First-principles data

At the r²SCAN+D3(BJ) level, N_O (site 2 of 2) in monoclinic magnesium vanadium oxide (Mg5VO6) in C2/m, no. 12 (substitution level 1/18) (remark: doubtful: it includes the strain energy of another functional's geometry) shows a substitution energy E_sub of 3.4 eV.
At the HSE06 level, monoclinic Ba3Mn3Zn3Se8S in Cm, no. 8 (well-separated dopants) (remark: not the ground state) shows a lattice parameter a of 14.03 Å, a cell length b of 12.36 Å, a lattice constant c of 10.38 Å and a minimum S–S separation of 4.768 Å.
According to r²SCAN+D3(BJ), Se3S5 in P1 has a mean atomic volume of 26 Å^3/atom.
At the GW (G0W0@r²SCAN) level, orthorhombic CoPTe in Pca21, no. 29 shows a calculated direct band gap of 1.224 eV.
According to PBEsol, Sb_S (site 2 of 3) in monoclinic Zn6S3Se2Te in Cm, no. 8 (substitution level 1/9) (remark: doubtful) has a total magnetization of the cell of 0.292 μB and a largest atomic spin magnetic moment of 0.059 μB.
At the LDA level, As substituting for Te (site 4 of 4) in HfSnS2Te2 in P3m1 (1 in 12) shows a mean density of states in a window of roughly ±0.4 eV centred on EF of 0.321 states/eV per atom.
At the r2SCAN level, the (010) surface of CdSiN2 in Pna21 (16.7 Å film) shows an electron affinity of 3.9 eV.
According to TM, orthorhombic cesium rubidium palladium selenide (CsRbPdSe2) in Imm2, no. 44 has a mh* (harmonic average over directions) of 1.280 mₑ.
At the r2SCAN level, a (110)-oriented surface of tetragonal Ti-Cu-Zn compound Ti4CuZn in P4/mmm, no. 123 (10.3 Å thick film) shows a mean nearest-neighbour distance of 2.654 Å, a distance between the top and bottom atomic planes of the slab of 8.350 Å and a shortest interatomic distance of 2.567 Å.
According to HSE06, a (11-20) film of YbZnSn (about 9 Å thick, with In for the outermost Sn) (remark: doubtful) has a mean density of states in a window of roughly ±0.2 eV centred on EF of 0.467 states/eV per atom.
At the r2SCAN level, a (010)-oriented surface of monoclinic calcium phosphide (CaP4) in P21/c, no. 14 (5.2 Å thick film) shows an electron affinity of 4.6 eV.
At the MACE-MPA-0 (machine-learned potential) level, the (010) surface of SrSnS2 in P21/m (8.3 Å film) shows a γ_surf of 0.4 J/m^2.
At the r2SCAN level, orthorhombic Ti4BN2 in Cmcm, no. 63 shows a lattice parameter a of 3.046 Å, a cell length b of 9.878 Å and a lattice constant c of 10.22 Å.
According to r2SCAN, a neutral C vacancy in TiNb3CN3 in Pm-3m (32-atom cell) has an average outward displacement of the defect's nearest neighbors of -0.078 Å and a maximum host-atom displacement of 0.078 Å.
At the SG4 level, the (010) surface of Ta10Nb3 in P-1 (16.2 Å film) (remark: doubtful: it includes the strain energy of another functional's geometry) shows a γ_surf of 3.0 J/m^2.
At the PET-OMat-S (machine-learned potential) level, a neutral Se vacancy (next to 6 Ca) in Ca4LaSe5 in I4/mmm (30-atom cell, from the pure elements) shows a ΔEf of 4.7 eV.